Compound  System  Method  Remark  ⁴⁷Ti Fermi contact term a_iso [MHz]
rutile titania  Tc(Ti) center, charge -1, spin 1, about D2h symmetry, nucleus: Ti with 6 O at 1.93 to 1.99 Å, 3.58 Å from the atom with the most spin, mean of 4 alike  r²SCAN on HSE06 geometries  hardly checked against measurements for such a metal; much of the isotropic part may be the PAW potential's error; the orbital term is left out, and may be large; in a test radical the isotropic part was over 25% off the all-electron value  -0.73